Relaxed structures from a DFT study of Nb on Ag's site at the 1/2⟨110⟩ edge dislocation in Ag (Fm-3m)

They can include metastable forms and reference structures, such as a clean host or a free molecule. Learned potentials proposed many of the starting structures, and made any amorphous part.

The defect in the perfect supercell (Ag287Nb), relaxed in PBEsol with the first 48 atoms held:
288
Lattice="22.9323 0 0 11.4661 21.0646 0 0 0 9.93" pbc="T T T"
Ag 5.733 7.022 0
Ag 8.6 7.022 0
Ag 11.466 7.022 0
Ag 14.333 7.022 0
Ag 10.033 2.341 0.828
Ag 18.633 9.362 0.828
Ag 21.499 9.362 0.828
Ag 24.366 9.362 0.828
Ag 21.499 16.384 0.828
Ag 8.6 4.681 1.655
Ag 11.466 4.681 1.655
Ag 20.066 11.703 1.655
Ag 22.932 11.703 1.655
Ag 10.033 0 2.483
Ag 7.166 7.022 2.483
Ag 10.033 7.022 2.483
Ag 12.899 7.022 2.483
Ag 21.499 14.043 2.483
Ag 17.199 9.362 3.31
Ag 20.066 9.362 3.31
Ag 22.932 9.362 3.31
Ag 25.799 9.362 3.31
Ag 10.033 4.681 4.138
Ag 21.499 11.703 4.138
Ag 5.733 7.022 4.965
Ag 8.6 7.022 4.965
Ag 11.466 7.022 4.965
Ag 14.333 7.022 4.965
Ag 10.033 2.341 5.793
Ag 18.633 9.362 5.793
Ag 21.499 9.362 5.793
Ag 24.366 9.362 5.793
Ag 21.499 16.384 5.793
Ag 8.6 4.681 6.62
Ag 11.466 4.681 6.62
Ag 20.066 11.703 6.62
Ag 22.932 11.703 6.62
Ag 10.033 0 7.448
Ag 7.166 7.022 7.448
Ag 10.033 7.022 7.448
Ag 12.899 7.022 7.448
Ag 21.499 14.043 7.448
Ag 17.199 9.362 8.275
Ag 20.066 9.362 8.275
Ag 22.932 9.362 8.275
Ag 25.799 9.362 8.275
Ag 10.033 4.681 9.103
Ag 21.499 11.703 9.103
Ag 2.868 0 0.001
Ag 8.6 0.001 0
Ag 11.466 0 0
Ag 14.333 -0.001 0
Ag 17.197 -0.001 0.004
Ag 22.931 0.003 0.003
Ag 17.2 7.02 -0.001
Ag 20.066 7.022 0
Ag 22.932 7.021 0.001
Ag 25.797 7.02 -0.001
Ag 8.601 14.044 0
Ag 11.466 14.043 0.001
Ag 17.201 14.044 0
Ag 20.067 14.043 0
Ag 22.933 14.043 0
Ag 25.798 14.043 0
Ag 31.532 21.061 0.008
Ag 1.437 2.346 0.831
Ag 4.3 2.34 0.828
Ag 7.166 2.34 0.828
Ag 12.9 2.34 0.829
Ag 15.764 2.34 0.829
Ag 18.628 2.345 0.831
Ag 21.498 2.343 0.829
Ag 7.166 9.364 0.828
Ag 10.033 9.363 0.828
Ag 12.899 9.364 0.827
Ag 15.767 9.36 0.828
Ag 27.231 9.36 0.828
Ag 10.029 16.385 0.82
Ag 12.902 16.383 0.825
Ag 15.766 16.384 0.827
Ag 18.634 16.384 0.827
Ag 24.366 16.384 0.828
Ag 27.234 16.384 0.827
Ag 30.095 16.381 0.826
Ag 14.335 18.724 1.648
Ag 28.662 18.723 1.65
Ag 2.87 4.686 1.656
Ag 5.733 4.68 1.655
Ag 14.332 4.68 1.656
Ag 17.195 4.685 1.658
Ag 20.066 4.68 1.656
Ag 22.932 4.68 1.657
Ag 8.601 11.705 1.655
Ag 11.467 11.705 1.656
Ag 14.334 11.702 1.653
Ag 17.199 11.704 1.655
Ag 25.799 11.704 1.655
Ag 28.664 11.702 1.655
Ag 11.463 18.726 1.653
Ag 17.199 18.725 1.657
Ag 20.065 18.725 1.655
Ag 22.933 18.724 1.655
Ag 25.799 18.724 1.658
Ag 31.54 18.72 1.651
Ag 1.435 0 2.485
Ag 4.301 0.001 2.482
Ag 7.166 0.001 2.482
Ag 12.9 0 2.483
Ag 15.765 0 2.484
Ag 18.632 -0.001 2.487
Ag 21.499 0.003 2.487
Ag 4.301 7.024 2.484
Ag 15.764 7.023 2.485
Ag 18.633 7.022 2.483
Ag 21.499 7.023 2.481
Ag 24.365 7.022 2.482
Ag 10.033 14.041 2.487
Ag 12.9 14.044 2.482
Ag 15.766 14.046 2.481
Ag 18.633 14.044 2.482
Ag 24.365 14.044 2.482
Ag 27.233 14.044 2.482
Ag 30.098 14.043 2.482
Ag 2.867 2.341 3.31
Ag 5.733 2.342 3.312
Ag 8.6 2.341 3.311
Ag 11.466 2.341 3.31
Ag 14.332 2.34 3.312
Ag 17.199 2.339 3.31
Ag 20.065 2.341 3.311
Ag 22.932 2.34 3.311
Ag 5.733 9.363 3.311
Ag 8.599 9.362 3.309
Ag 11.466 9.362 3.31
Ag 14.333 9.364 3.311
Ag 11.466 16.385 3.306
Ag 14.332 16.386 3.309
Ag 17.2 16.384 3.309
Ag 20.066 16.384 3.311
Ag 22.933 16.383 3.311
Ag 25.798 16.384 3.31
Ag 28.665 16.384 3.31
Ag 31.532 16.383 3.309
Ag 4.3 4.681 4.139
Ag 7.167 4.682 4.138
Ag 12.899 4.682 4.138
Ag 15.766 4.679 4.139
Ag 18.632 4.681 4.138
Ag 21.498 4.686 4.136
Ag 24.365 4.681 4.137
Ag 7.167 11.703 4.138
Ag 10.034 11.698 4.14
Ag 12.9 11.703 4.137
Ag 15.766 11.705 4.136
Ag 18.633 11.702 4.137
Ag 24.365 11.702 4.137
Ag 27.232 11.704 4.136
Ag 12.906 18.725 4.137
Ag 15.765 18.725 4.137
Ag 18.633 18.724 4.138
Ag 21.499 18.724 4.138
Ag 24.365 18.724 4.138
Ag 27.233 18.723 4.138
Ag 30.091 18.724 4.136
Ag 32.965 18.724 4.136
Ag 0 0.001 4.965
Ag 2.867 0 4.965
Ag 5.733 0 4.965
Ag 8.6 0.001 4.965
Ag 11.466 0 4.964
Ag 14.332 0 4.967
Ag 17.2 -0.002 4.966
Ag 20.066 -0.001 4.967
Ag 17.2 7.021 4.965
Ag 20.066 7.022 4.966
Ag 22.933 7.022 4.966
Ag 25.799 7.021 4.964
Ag 8.6 14.044 4.964
Ag 11.468 14.043 4.964
Ag 14.333 14.045 4.965
Ag 17.2 14.044 4.963
Ag 20.066 14.043 4.965
Ag 22.932 14.043 4.965
Ag 25.799 14.043 4.964
Ag 28.665 14.043 4.965
Ag 1.434 2.341 5.793
Ag 4.299 2.34 5.793
Ag 7.167 2.34 5.794
Ag 12.899 2.34 5.794
Ag 15.766 2.338 5.794
Ag 18.632 2.34 5.794
Ag 21.498 2.343 5.788
Ag 7.167 9.362 5.793
Ag 10.033 9.361 5.795
Ag 12.899 9.362 5.793
Ag 15.768 9.361 5.791
Ag 27.231 9.36 5.791
Ag 10.033 16.381 5.786
Ag 12.9 16.385 5.789
Ag 15.767 16.384 5.792
Ag 18.633 16.384 5.793
Ag 24.366 16.383 5.793
Ag 27.231 16.383 5.793
Ag 30.097 16.383 5.788
Ag 2.868 4.682 6.621
Ag 5.733 4.681 6.62
Ag 14.333 4.68 6.621
Ag 17.198 4.682 6.622
Ag 20.066 4.679 6.619
Ag 22.932 4.679 6.62
Ag 8.6 11.704 6.619
Ag 11.466 11.704 6.619
Ag 14.337 11.698 6.618
Ag 17.2 11.704 6.619
Ag 25.799 11.704 6.62
Ag 28.662 11.698 6.619
Ag 11.459 18.727 6.619
Ag 14.336 18.726 6.625
Ag 17.199 18.725 6.618
Ag 20.065 18.725 6.62
Ag 22.933 18.724 6.62
Ag 25.798 18.724 6.618
Ag 28.661 18.724 6.625
Ag 31.532 18.725 6.618
Ag 1.435 0.003 7.447
Ag 4.298 0 7.448
Ag 7.166 0 7.447
Ag 12.898 0 7.448
Ag 15.765 0 7.449
Ag 18.628 0 7.45
Ag 4.301 7.024 7.448
Ag 15.765 7.024 7.448
Ag 18.633 7.02 7.448
Ag 21.499 7.021 7.447
Ag 24.366 7.02 7.447
Ag 10.034 14.041 7.447
Ag 12.904 14.039 7.444
Ag 15.768 14.044 7.447
Ag 18.632 14.045 7.447
Ag 24.366 14.044 7.447
Ag 27.231 14.043 7.448
Ag 30.094 14.038 7.444
Ag 21.497 0 7.454
Ag 2.867 2.341 8.277
Ag 5.733 2.341 8.275
Ag 8.599 2.341 8.276
Ag 11.465 2.341 8.276
Ag 14.331 2.34 8.275
Ag 17.198 2.341 8.277
Ag 20.065 2.34 8.275
Ag 22.931 2.341 8.274
Ag 5.734 9.364 8.276
Ag 8.6 9.363 8.275
Ag 11.466 9.363 8.275
Ag 14.332 9.364 8.276
Ag 11.463 16.387 8.27
Ag 14.334 16.384 8.271
Ag 17.199 16.385 8.275
Ag 20.066 16.384 8.275
Ag 22.932 16.383 8.275
Ag 25.799 16.384 8.277
Ag 28.663 16.383 8.273
Ag 31.533 16.384 8.269
Ag 4.301 4.683 9.102
Ag 7.167 4.681 9.103
Ag 12.899 4.681 9.103
Ag 15.764 4.682 9.104
Ag 18.633 4.679 9.103
Ag 21.499 4.683 9.103
Ag 24.365 4.679 9.102
Ag 7.167 11.705 9.103
Ag 10.033 11.701 9.103
Ag 12.899 11.706 9.102
Ag 15.768 11.702 9.101
Ag 18.633 11.703 9.102
Ag 24.365 11.702 9.103
Ag 27.231 11.701 9.103
Ag 12.892 18.723 9.102
Ag 15.774 18.724 9.102
Ag 18.636 18.725 9.102
Ag 21.499 18.724 9.103
Ag 24.363 18.724 9.104
Ag 27.222 18.724 9.103
Ag 30.099 18.723 9.099
Nb 32.964 18.724 9.101
Ag 5.733 0 9.928
Ag 14.334 14.043 9.928
Ag 28.665 14.043 9.929
